Computed values

DFT (LDA) run on VMo [No. 221] finished: mean density of states in a window of roughly ±0.4 eV centred on E_F = 0.871 states/eV per atom
hybrid DFT (HSE06) run on PdAg5 [No. 65], (100) surface plane, d_slab = 8.1 Å (remark: doubtful: it includes the strain energy of another functional's geometry) finished: specific surface energy = 0.91 J m-2
DFT (r2SCAN) run on ilmenite CdSnO3 [R-3], Re substituting for Cd, 1 in 8 (remark: doubtful) finished: highest spin moment of any atom = 1.718 Bohr magnetons
HISS run on In5GaP6 [No. 5], (100) surface plane, d_slab = 18.5 Å finished: computed minimum vertical band gap = 2.115 eV
DFT (r2SCAN) run on Cs3RbCd4O2Se4 [No. 1] finished: volume = 29.3 Å³/atom
DFT (PBEsol) run on D022 NbPd3, W atom occupying a Nb lattice site (W_{Nb}), substitution level 1/9 finished: mean density of states in a window of roughly ±0.4 eV centred on E_F = 0.515 states/eV per atom
rev-vdW-DF2 run on RhPt3In, slab cut parallel to the (001) plane, film thickness ca. 8 Å, Miller indices {110} in the underlying tetragonal lattice, Cd substitution at the outermost In positions finished: vacuum work function = 5.31 eV
GAM run on Y4PdNi [No. 15], (001) surface plane, d_slab = 5.1 Å (remark: doubtful: it includes the strain energy of another functional's geometry) finished: specific surface energy = 1.18 J m-2